Computed values

PW91 predicts that hexagonal Cu5Al3 (P-6m2, #187) has a DOS near E_F (about ±0.2 eV) of 0.249 states/eV per atom.

WC predicts that orthorhombic CoPdSbAs (Pmm2, #25) ((001) biaxial strain, ε = +1.2%) (remark: doubtful: the k-mesh, or the interpolation on it, may be too coarse) has a DOS near E_F (about ±0.2 eV) of 0.613 states/eV per atom.